Simulation summary

compound  symmetry  system  method  result
Sc5Al2N7  R-3m, rhombohedral  -2% strain applied along the [0001] axis  GGA-PBE  strain energy per atom 5.838 meV/atom; σ (uniaxial, tension positive) -8.546 GPa
SrAl2TiO6  I-42m, tetragonal  -  GW (G0W0 from PBE)  calculated E_g^dir 3.092 eV